Task: estimate the r2SCAN meta-GGA result for V substituting for Ti in TiWPt2Si4 [P4/mmm] (1 in 4).
Answer: cell parameter a 4.140 Å, length of lattice vector c 6.492 Å, ⟨dNN⟩ (dopant site, 14-fold coordination) 2.788 Å and change in cell volume per atom -0.517 %

Q: What does r2SCAN meta-GGA give for MgPt12Ga3 [P4/mmm]?
A: The cell parameter a is 3.916 Å and the length of lattice vector c is 15.63 Å.

Q: What does r2SCAN meta-GGA give for Cl_S (site 1 of 2) in Ag2CdSnS3Se [Cm] (8.33% Cl)?
A: The cell parameter a is 8.313 Å, the unit cell dimension b is 8.114 Å, the length of lattice vector c is 7.406 Å, the ⟨dNN⟩ (dopant site, 4-fold coordination) is 2.776 Å and the change in cell volume per atom is 1.203 %.

Task: estimate the r2SCAN meta-GGA result for Si_C in Ta2AlC MAX phase (1 in 8).
Answer: cell parameter a 3.117 Å, length of lattice vector c 13.96 Å, ⟨dNN⟩ (dopant site, 6-fold coordination) 2.338 Å and change in cell volume per atom 2.951 %